When NiSnB2O6 (space group R-3) is calculated with r2SCAN+U shifted to the HSE06 gap, the long-wavelength index of refraction is 1.83, the optical dielectric constant is 3.34, the refractive index n (λ = 589 nm) is 1.85, the birefringence in the long-wavelength limit is 0.085, the birefringence Δn at 589 nm is 0.089 and the Abbe number Vd is 52.
We ran r2SCAN shifted to the HSE06 gap on Ag3RbS2 (space group C2/m) and found that its long-wavelength index of refraction is 2.54, its optical dielectric constant is 6.44, its refractive index n (λ = 589 nm) is 2.70, its birefringence in the long-wavelength limit is 0.076, its birefringence Δn at 589 nm is 0.180 and its photon energy at which the direct absorption coefficient reaches 1 μm⁻¹ is 1.26 eV.
We ran r2SCAN shifted to the HSE06 gap on thallium(I) molybdate (space group C2) and found that its long-wavelength index of refraction is 2.14, its optical dielectric constant is 4.57, its refractive index n (λ = 589 nm) is 2.22, its birefringence in the long-wavelength limit is 0.052, its birefringence Δn at 589 nm is 0.069 and its Abbe number Vd is 20.
We ran r2SCAN+rVV10 shifted to the HSE06 gap on ScNaCl4 (space group C2/c) and found that its long-wavelength index of refraction is 1.74, its optical dielectric constant is 3.02, its refractive index n (λ = 589 nm) is 1.77, its birefringence in the long-wavelength limit is 0.038, its birefringence Δn at 589 nm is 0.044 and its Abbe number Vd is 32.